According to DFT (r2SCAN), cubic Cu3Ti3O (Fd-3m, no. 227) has a mean Bader charge on titanium atoms of 1.26 e, a mean Bader charge on copper atoms of -0.76 e and a mean Bader charge on oxygen atoms of -1.50 e.
At the DFT (r2SCAN) level, orthorhombic AlZn2AuBa (Imm2, no. 44) shows a mean Bader charge on barium atoms of 1.27 e, a mean Bader charge on gold atoms of -1.63 e, a mean Bader charge on zinc atoms of -0.29 e and a mean Bader charge on aluminum atoms of 0.94 e.
According to DFT (r2SCAN), tetragonal AgIr4Y5 (P4/mmm, no. 123) has a mean Bader charge on yttrium atoms of 1.68 e, a mean Bader charge on iridium atoms of -1.80 e and a mean Bader charge on silver atoms of -1.17 e.
According to DFT (r2SCAN), tetragonal Pd12TiHf3 (P4/mmm, no. 123) has a mean Bader charge on hafnium atoms of 1.85 e, a mean Bader charge on titanium atoms of 1.55 e and a mean Bader charge on palladium atoms of -0.59 e.
According to DFT (r2SCAN), Ca2Ni4ZnGe3 (P-4m2) has a mean Bader charge on calcium atoms of 1.40 e, a mean Bader charge on nickel atoms of -0.43 e, a mean Bader charge on zinc atoms of 0.07 e and a mean Bader charge on germanium atoms of -0.38 e.
According to DFT (r2SCAN), tetragonal Pd4CaAs3 (P4/mmm, no. 123) has a mean Bader charge on calcium atoms of 1.45 e, a mean Bader charge on palladium atoms of -0.19 e and a mean Bader charge on arsenic atoms of -0.23 e.
According to DFT (r2SCAN), tetragonal Fr3SeF7 (P4/mbm, no. 127) has a mean Bader charge on francium atoms of 0.94 e, a mean Bader charge on selenium atoms of 2.32 e and a mean Bader charge on fluorine atoms of -0.73 e.
At the r2SCAN+rVV10 level, orthorhombic GaY3Te6 (Cmc21, no. 36) shows a mean Bader charge on yttrium atoms of 1.85 e, a mean Bader charge on gallium atoms of 0.70 e and a mean Bader charge on tellurium atoms of -1.04 e.
According to r2SCAN+U, rhombohedral PuAc3Cs3O8 (R-3m, no. 166) has a mean Bader charge on cesium atoms of 0.81 e, a mean Bader charge on actinium atoms of 2.20 e, a mean Bader charge on plutonium atoms of 2.37 e and a mean Bader charge on oxygen atoms of -1.42 e.
According to DFT (r2SCAN), orthorhombic AlTi6Sb (Amm2, no. 38) has a mean Bader charge on titanium atoms of 0.52 e, a mean Bader charge on aluminum atoms of -1.25 e and a mean Bader charge on antimony atoms of -1.87 e.
At the r2SCAN+rVV10 level, monoclinic AuYCaTe3 (P21/m, no. 11) shows a mean Bader charge on calcium atoms of 1.48 e, a mean Bader charge on yttrium atoms of 1.85 e, a mean Bader charge on gold atoms of -0.39 e and a mean Bader charge on tellurium atoms of -0.98 e.
According to r2SCAN+U, orthorhombic NiAgF3 (Pnma, no. 62) has a mean Bader charge on silver atoms of 0.80 e, a mean Bader charge on nickel atoms of 1.50 e and a mean Bader charge on fluorine atoms of -0.77 e.
At the DFT (r2SCAN) level, monoclinic ZnPd3Ti (C2/c, no. 15) shows a mean Bader charge on titanium atoms of 1.53 e, a mean Bader charge on palladium atoms of -0.61 e and a mean Bader charge on zinc atoms of 0.31 e.
According to r2SCAN+rVV10, Y5AlBi2 (Pbam) has a mean Bader charge on yttrium atoms of 1.27 e, a mean Bader charge on aluminum atoms of -2.26 e and a mean Bader charge on bismuth atoms of -2.05 e.
At the DFT (r2SCAN) level, triclinic ZnBa2B6O12 (P-1, no. 2) shows a mean Bader charge on barium atoms of 1.69 e, a mean Bader charge on zinc atoms of 1.37 e, a mean Bader charge on boron atoms of 2.41 e and a mean Bader charge on oxygen atoms of -1.60 e.
According to DFT (r2SCAN), hexagonal NiFe3Zr2 (P63/mmc, no. 194) has a mean Bader charge on zirconium atoms of 1.32 e, a mean Bader charge on iron atoms of -0.55 e and a mean Bader charge on nickel atoms of -0.99 e.